First-principles data

cubic SrZn2In (space group F-43m, cubic)
functional: HISS
mean atomic volume: 23 Å^3/atom

tetragonal V2MoAl (space group P42/mmc, tetragonal)
functional: PET-OMAD-S (machine-learned potential)
remark: without LO-TO splitting
highest optical phonon frequency at Γ: 377 1/cm

monoclinic CaMgSe2 (space group C2/m, monoclinic)
functional: MACE-MPA-0 (machine-learned potential)
Debye temperature ΘD from the average sound velocity: 231.6 K

TiPd4 (space group I4/m)
functional: r²SCAN
room-temperature resistivity: 76 μΩ-cm

orthorhombic K2PbBi2 (space group Ibam, orthorhombic)
functional: rev-vdW-DF2
ΔHf: -0.2 eV/atom

tetragonal CuCo2Al3 (space group P4/mmm, tetragonal)
functional: WC
mean atomic volume: 12 Å^3/atom

marcasite FeS2 (space group Pnnm), at 4 GPa
functional: r²SCAN
theoretical band-gap energy: 1.3 eV

triclinic BaAu2SiO3Se (space group P1, triclinic)
functional: GGA-PBEsol
lowest optical phonon frequency at Γ (imaginary shown as negative): 41.06 1/cm
average high-frequency dielectric constant: 6.343
mean long-wavelength refractive index: 2.518